| Crystal | Case | Method | Remark | Decadic logarithm of the rate of passage over the barrier (s⁻¹ per empty site) starting from gas at 1 Torr and 100 °C | Decadic logarithm of the rate of passage over the barrier (s⁻¹ per empty site) starting from gas at 1 Torr and 200 °C | Decadic logarithm of the rate of passage over the barrier (s⁻¹ per empty site) starting from gas at 1 Torr and 300 °C | Decadic logarithm of the rate of passage over the barrier (s⁻¹ per empty site) starting from gas at 1 Torr and 400 °C | log_10 k(100 °C) for barrier crossing by the adsorbed reactant (k in s⁻¹) | log_10 k(200 °C) for barrier crossing by the adsorbed reactant (k in s⁻¹) |
|---|---|---|---|---|---|---|---|---|---|
| α-cristobalite SiO2(101) with 4.9 single silanols per nm² | reaction O-Sn(NMe2)2(OH)* + H2O → O-Sn(NMe2)(OH)2* + HNMe2 (co-reactant's ligand exchange; following O-H* + Sn(NMe2)4 → O-Sn(NMe2)3* + HNMe2 and then O-Sn(NMe2)3* + H2O → O-Sn(NMe2)2(OH)* + HNMe2; the grafted Sn is bonded to one O of the surface), 1.63 nm² cell | transition-state theory on HSE06-D3(BJ)//r²SCAN+rVV10 | r2SCAN+rVV10 missed its lab check on barriers; the products lie above the transition state | 4.9 | 3.9 | 3.2 | 2.8 | 7.0 | 8.1 |